Computed values

Task: estimate the HSE06 result for monoclinic Pt2Fe2Zr4Sb3As (C2, no. 5).
Answer: Zr2FePtSb2–Zr2FePtAs2 mixing energy (I-42d endmembers as reference) 15.48 meV/atom